Calculated properties

When a lanthanum-on-aluminum substitution in cubic AlP (neutral) is calculated with HSE (remark: from a small supercell, whose images affect the defect strongly), the La self-force constant (same in all directions) is 9.9 eV/Å².
When As on Si's site next to As on Si's site in diamond cubic Si in Fd-3m (net spin 0 μB at charge +2 and 1 μB at charge +1) is calculated with DD-r2SCAN (remark: the pair isn't bound at some charges), the mass-weighted displacement ΔQ between charge states +2 and +1 is 1.91 amu^½ Å and the maximum ionic displacement between the +2 and +1 charge states is 0.12 angstrom.
We ran r2SCAN molecular dynamics on one impact of a neutral 25 eV Ar atom on fluorinated monoclinic HfO2(-111), with 18.3 F per nm², after adding 3.1 HF per nm² (incident along the normal, on a line that passes 1.60 Å from F 2.5 Å below the top and 0.76 Å from F 3.6 Å below the top, slab at 0 K, depths below the host's highest atom, negative above it) (remark: the total energy wasn't well conserved; one trajectory, not a mean) and found that its Ek(projectile) at t = 364.4 fs is 2.09 eV.
We ran harmonic transition-state theory on RPBE//rev-vdW-DF2 on the elementary reaction MoF6(ads) + SiH3(ads) → MoF5(ads) + SiH3F(ads) on Mo/Si-terminated tetr-MoSi2(110) (remark: only an estimate, as no saddle converged) and found that its log10 of the forward rate coefficient in s⁻¹ per surface site at 200 °C, for unit coverages of the reactants is 5.9, its log10 of the forward rate coefficient in s⁻¹ per surface site at 300 °C, for unit coverages of the reactants is 7.1, its log10 of the forward rate coefficient in s⁻¹ per surface site at 400 °C, for unit coverages of the reactants is 7.9 and its log10 of the reverse reaction rate per site in s⁻¹ at unit coverages and 300 °C is -6.7.